Computed values

ωB97M-V with measured sublimation enthalpies predicts that the reaction Ru(CH3)Cp(CO)2(g) + 16 O3(g) → Ru(s) + 6 CO2(g) + 2 CO(g) + 16 O2(g) + 4 H2O(g) (remark: this method missed its lab check) has an enthalpy of reaction at 298 K of -64.68 eV.